First-principles data

## gas-phase reaction W(NH₂)₂Br₃ + NH₃ → W(NH₂)₃Br₂ + HBr
transition-state theory with Eckart tunneling on r2SCAN-D4//ωB97X-D3(BJ) results
remark: the same calculation in ωB97M-V missed its lab check on rates; strong spin-orbit coupling is left out
base-10 logarithm of the limiting high-pressure rate constant k∞ in cm³ molecule⁻¹ s⁻¹ at 100 °C: -14.5
base-10 logarithm of the limiting high-pressure rate constant k∞ in cm³ molecule⁻¹ s⁻¹ at 200 °C: -13.9
base-10 logarithm of the limiting high-pressure rate constant k∞ in cm³ molecule⁻¹ s⁻¹ at 300 °C: -13.7
base-10 logarithm of the limiting high-pressure rate constant k∞ in cm³ molecule⁻¹ s⁻¹ at 400 °C: -13.6

## vapor-phase HI addition to RuOF₄ producing Ru(OH)F₄I
transition-state theory with Eckart tunneling on r2SCAN-D4//ωB97X-D3(BJ) results
remark: not checked against measurements; spin-contaminated; needs a change of spin, so may be far slower; may be far slower at low pressure; a path in another spin may be far faster
log10 of the singlet-channel high-pressure limiting rate coefficient in cm³ molecule⁻¹ s⁻¹ at 100 °C: -23.5
log10 of the singlet-channel high-pressure limiting rate coefficient in cm³ molecule⁻¹ s⁻¹ at 200 °C: -21.4
log10 of the singlet-channel high-pressure limiting rate coefficient in cm³ molecule⁻¹ s⁻¹ at 300 °C: -19.9
log10 of the singlet-channel high-pressure limiting rate coefficient in cm³ molecule⁻¹ s⁻¹ at 400 °C: -18.8

## gas-phase reaction HfI₄ + CH₃SH → Hf(CH₃S)I₃ + HI
transition-state theory with Eckart tunneling on PBE0-D3(BJ)//ωB97X-D3(BJ) results
remark: the same calculation in ωB97M-V missed its lab check on rates
base-10 logarithm of the limiting high-pressure rate constant k∞ in cm³ molecule⁻¹ s⁻¹ at 100 °C: -21.4
base-10 logarithm of the limiting high-pressure rate constant k∞ in cm³ molecule⁻¹ s⁻¹ at 200 °C: -19.8
base-10 logarithm of the limiting high-pressure rate constant k∞ in cm³ molecule⁻¹ s⁻¹ at 300 °C: -18.7
base-10 logarithm of the limiting high-pressure rate constant k∞ in cm³ molecule⁻¹ s⁻¹ at 400 °C: -17.9

## Al(CH₂)(CH₃)₂ + NH₃ abstraction channel of the gas-phase Al(CH₃)₃ + NH₂ reaction
transition-state theory with Eckart tunneling on PW6B95-D3(BJ)//ωB97X-D3(BJ) results
remark: overstated, as the saddle lies below the reactants
base-10 logarithm of the limiting high-pressure rate constant k∞ in cm³ molecule⁻¹ s⁻¹ at 100 °C: -9.6
base-10 logarithm of the limiting high-pressure rate constant k∞ in cm³ molecule⁻¹ s⁻¹ at 200 °C: -10.1
base-10 logarithm of the limiting high-pressure rate constant k∞ in cm³ molecule⁻¹ s⁻¹ at 300 °C: -10.6
base-10 logarithm of the limiting high-pressure rate constant k∞ in cm³ molecule⁻¹ s⁻¹ at 400 °C: -10.8

## gas-phase reaction Hf(MeCp)2(CH3)2 + HOSiH2OSiH2OH → Hf(OSiH2OSiH2OH)(MeCp)2(CH3) + CH4, path: direct proton transfer from the second OH; second reactant: a molecular model of a pair of neighbouring silanols; surface modeled: silica
transition-state theory with Eckart tunneling on PW6B95-D3(BJ)//ωB97X-D3(BJ) results
remark: not checked against measurements
base-10 logarithm of the limiting high-pressure rate constant k∞ in cm³ molecule⁻¹ s⁻¹ at 100 °C: -18.4
base-10 logarithm of the limiting high-pressure rate constant k∞ in cm³ molecule⁻¹ s⁻¹ at 200 °C: -18.3
base-10 logarithm of the limiting high-pressure rate constant k∞ in cm³ molecule⁻¹ s⁻¹ at 300 °C: -18.3
base-10 logarithm of the limiting high-pressure rate constant k∞ in cm³ molecule⁻¹ s⁻¹ at 400 °C: -18.2

## the gas-phase ligand exchange Si(CH2CH3)2(CH3)2 + Zn(C2H5)2 → Si(CH2CH3)3(CH3) + Zn(C2H5)(CH3)
transition-state theory with Eckart tunneling on PBE0-D3(BJ)//ωB97X-D3(BJ) results
remark: not checked against measurements
base-10 logarithm of the limiting high-pressure rate constant k∞ in cm³ molecule⁻¹ s⁻¹ at 100 °C: -46.4
base-10 logarithm of the limiting high-pressure rate constant k∞ in cm³ molecule⁻¹ s⁻¹ at 200 °C: -40.2
base-10 logarithm of the limiting high-pressure rate constant k∞ in cm³ molecule⁻¹ s⁻¹ at 300 °C: -36.1
base-10 logarithm of the limiting high-pressure rate constant k∞ in cm³ molecule⁻¹ s⁻¹ at 400 °C: -33.1

## protonolysis channel of the gas-phase PtF₆ + CH₃C(O)OH reaction leading to Pt(CH₃C(O)O)F₅ + HF
transition-state theory with Eckart tunneling on PW6B95-D3(BJ)//ωB97X-D3(BJ) results
remark: the same calculation in ωB97M-V missed its lab check on rates; overstated, as the saddle lies below the reactants; strong spin-orbit coupling is left out
base-10 logarithm of the limiting high-pressure rate constant k∞ in cm³ molecule⁻¹ s⁻¹ at 100 °C: -12.6
base-10 logarithm of the limiting high-pressure rate constant k∞ in cm³ molecule⁻¹ s⁻¹ at 200 °C: -12.5
base-10 logarithm of the limiting high-pressure rate constant k∞ in cm³ molecule⁻¹ s⁻¹ at 300 °C: -12.5
base-10 logarithm of the limiting high-pressure rate constant k∞ in cm³ molecule⁻¹ s⁻¹ at 400 °C: -12.4

## homogeneous gas reaction in which HfI₄ and SiH(CH₃)₃ swap ligands to yield HfHI₃ and SiI(CH₃)₃
transition-state theory with Eckart tunneling on PW6B95-D3(BJ)//ωB97X-D3(BJ) results
remark: not checked against measurements
base-10 logarithm of the limiting high-pressure rate constant k∞ in cm³ molecule⁻¹ s⁻¹ at 100 °C: -26.7
base-10 logarithm of the limiting high-pressure rate constant k∞ in cm³ molecule⁻¹ s⁻¹ at 200 °C: -24.2
base-10 logarithm of the limiting high-pressure rate constant k∞ in cm³ molecule⁻¹ s⁻¹ at 300 °C: -22.6
base-10 logarithm of the limiting high-pressure rate constant k∞ in cm³ molecule⁻¹ s⁻¹ at 400 °C: -21.4

## the gas-phase protolysis NiCp(NO) + HI → NiI(NO) + CpH
transition-state theory with Eckart tunneling on ωB97M-V//ωB97X-D3(BJ) results
remark: this method missed its lab check on rates; spin-contaminated
base-10 logarithm of the limiting high-pressure rate constant k∞ in cm³ molecule⁻¹ s⁻¹ at 100 °C: -23.6
base-10 logarithm of the limiting high-pressure rate constant k∞ in cm³ molecule⁻¹ s⁻¹ at 200 °C: -21.1
base-10 logarithm of the limiting high-pressure rate constant k∞ in cm³ molecule⁻¹ s⁻¹ at 300 °C: -19.5
base-10 logarithm of the limiting high-pressure rate constant k∞ in cm³ molecule⁻¹ s⁻¹ at 400 °C: -18.3

## gas-phase protolysis Ru(C2H5)Cp(CO)2 + CH3SH → Ru(CH3S)Cp(CO)2 + C2H6
transition-state theory with Eckart tunneling on r2SCAN-D4//ωB97X-D3(BJ) results
remark: the same calculation in ωB97M-V missed its lab check on rates
base-10 logarithm of the limiting high-pressure rate constant k∞ in cm³ molecule⁻¹ s⁻¹ at 100 °C: -39.7
base-10 logarithm of the limiting high-pressure rate constant k∞ in cm³ molecule⁻¹ s⁻¹ at 200 °C: -34.4
base-10 logarithm of the limiting high-pressure rate constant k∞ in cm³ molecule⁻¹ s⁻¹ at 300 °C: -31.0
base-10 logarithm of the limiting high-pressure rate constant k∞ in cm³ molecule⁻¹ s⁻¹ at 400 °C: -28.5

## gas-phase reaction BCl₂I + HI → BClI₂ + HCl
transition-state theory with Eckart tunneling on PBE0-D3(BJ)//ωB97X-D3(BJ) results
remark: the same calculation in ωB97M-V missed its lab check on rates
base-10 logarithm of the limiting high-pressure rate constant k∞ in cm³ molecule⁻¹ s⁻¹ at 100 °C: -24.8
base-10 logarithm of the limiting high-pressure rate constant k∞ in cm³ molecule⁻¹ s⁻¹ at 200 °C: -22.4
base-10 logarithm of the limiting high-pressure rate constant k∞ in cm³ molecule⁻¹ s⁻¹ at 300 °C: -20.7
base-10 logarithm of the limiting high-pressure rate constant k∞ in cm³ molecule⁻¹ s⁻¹ at 400 °C: -19.5

## homogeneous gas reaction in which TaI₅ and TiCl₄ swap ligands to yield TaClI₄ and TiCl₃I
transition-state theory with Eckart tunneling on ωB97M-V//ωB97X-D3(BJ) results
remark: not checked against measurements; overstated, as the saddle lies below the reactants
base-10 logarithm of the limiting high-pressure rate constant k∞ in cm³ molecule⁻¹ s⁻¹ at 100 °C: -13.9
base-10 logarithm of the limiting high-pressure rate constant k∞ in cm³ molecule⁻¹ s⁻¹ at 200 °C: -14.3
base-10 logarithm of the limiting high-pressure rate constant k∞ in cm³ molecule⁻¹ s⁻¹ at 300 °C: -14.5
base-10 logarithm of the limiting high-pressure rate constant k∞ in cm³ molecule⁻¹ s⁻¹ at 400 °C: -14.7

## protonolysis channel of the gas-phase MoI₄ + (CH₃)₃CNH₂ reaction leading to Mo((CH₃)₃CNH)I3 + HI
transition-state theory with Eckart tunneling on PBE0-D3(BJ)//ωB97X-D3(BJ) results
remark: the same calculation in ωB97M-V missed its lab check on rates
base-10 logarithm of the limiting high-pressure rate constant k∞ in cm³ molecule⁻¹ s⁻¹ at 100 °C: -19.3
base-10 logarithm of the limiting high-pressure rate constant k∞ in cm³ molecule⁻¹ s⁻¹ at 200 °C: -18.5
base-10 logarithm of the limiting high-pressure rate constant k∞ in cm³ molecule⁻¹ s⁻¹ at 300 °C: -17.8
base-10 logarithm of the limiting high-pressure rate constant k∞ in cm³ molecule⁻¹ s⁻¹ at 400 °C: -17.4

## gas-phase oxidative addition of NH₃ to Cu(acac) giving CuH(acac)(NH₂), acac: acetylacetonate
transition-state theory with Eckart tunneling on ωB97M-V//ωB97X-D3(BJ) results
remark: this method missed its lab check on rates; needs a change of spin, so may be far slower; may be far slower at low pressure; a path in another spin may be far faster
log10(k∞/cm³ molecule⁻¹ s⁻¹) at 100 °C on the triplet surface: -48.1
log10(k∞/cm³ molecule⁻¹ s⁻¹) at 200 °C on the triplet surface: -40.7
log10(k∞/cm³ molecule⁻¹ s⁻¹) at 300 °C on the triplet surface: -35.8
log10(k∞/cm³ molecule⁻¹ s⁻¹) at 400 °C on the triplet surface: -32.2

## gas-phase abstraction SiH(N(CH3)2)3 + NH2 → Si(N(CH3)2)3 + NH3
transition-state theory with Eckart tunneling on PW6B95-D3(BJ)//ωB97X-D3(BJ) results
base-10 logarithm of the limiting high-pressure rate constant k∞ in cm³ molecule⁻¹ s⁻¹ at 100 °C: -13.0
base-10 logarithm of the limiting high-pressure rate constant k∞ in cm³ molecule⁻¹ s⁻¹ at 200 °C: -12.9
base-10 logarithm of the limiting high-pressure rate constant k∞ in cm³ molecule⁻¹ s⁻¹ at 300 °C: -12.8
base-10 logarithm of the limiting high-pressure rate constant k∞ in cm³ molecule⁻¹ s⁻¹ at 400 °C: -12.8

## gas-phase reaction MoO₂I₂ + H₂O₂ → MoO₂(OOH)I + HI
transition-state theory with Eckart tunneling on ωB97M-V//ωB97X-D3(BJ) results
remark: this method missed its lab check on rates
base-10 logarithm of the limiting high-pressure rate constant k∞ in cm³ molecule⁻¹ s⁻¹ at 100 °C: -21.0
base-10 logarithm of the limiting high-pressure rate constant k∞ in cm³ molecule⁻¹ s⁻¹ at 200 °C: -19.7
base-10 logarithm of the limiting high-pressure rate constant k∞ in cm³ molecule⁻¹ s⁻¹ at 300 °C: -18.9
base-10 logarithm of the limiting high-pressure rate constant k∞ in cm³ molecule⁻¹ s⁻¹ at 400 °C: -18.2